## (1 0 2)-oriented CaMnSb2 surface in P4/nmm
r²SCAN results
surface energy per unit area: 0.51 J/m^2

## (11-21)-oriented Sb5Sm3Ti surface in P63/mcm
r²SCAN results
surface energy per unit area: 0.75 J/m^2

## (1 1 1)-oriented B2 AlOs surface
r²SCAN results
surface energy per unit area: 2.69 J/m^2

## (1 1 -3)-oriented Ca3O6W surface in P21/c
r²SCAN results
surface energy per unit area: 1.18 J/m^2

## (2 1 1)-oriented Al2SiTe surface in I-42d
r²SCAN results
surface energy per unit area: 0.79 J/m^2

## SrZnBi2 in I4/mmm, (101) surface
r²SCAN results
surface energy per unit area: 0.43 J/m^2

## (20-21)-oriented Bi2CaMn2 surface in P-3m1
r²SCAN results
surface energy per unit area: 0.54 J/m^2

## (10-12)-oriented AuGaSn surface in P-6m2
r²SCAN results
surface energy per unit area: 0.52 J/m^2

## Sc2InC in P63/mmc, (10-12) surface
r2SCAN+rVV10 results
surface energy per unit area: 1.52 J/m^2

## (0 0 1)-oriented Ag6In2Zn surface in Cmcm
r²SCAN results
surface energy per unit area: 0.74 J/m^2

## (21-31)-oriented willemite-type GeO4Zn2 surface
r²SCAN results
surface energy per unit area: 1.01 J/m^2

## Sn2TeS in P21/m, (100) surface
r2SCAN+rVV10 results
remark: perhaps lowered by a distortion
surface energy per unit area: 0.39 J/m^2